r2SCAN+rVV10 gives a free-standing (011) film of 10 cation layers cut from monoclinic (P21/c) HfO2 (bare) (remark: not checked against measurements) an effective coordination number (ECN) in cation layer 1 from the surface, top and bottom averaged of 5.3, an effective coordination number (ECN) in cation layer 2 from the surface, top and bottom averaged of 6.4, an effective coordination number (ECN) in cation layer 3 from the surface, top and bottom averaged of 6.8, an effective coordination number (ECN) in cation layer 4 from the surface, top and bottom averaged of 6.8 and an effective coordination number (ECN) in cation layer 5 from the surface, top and bottom averaged of 6.8.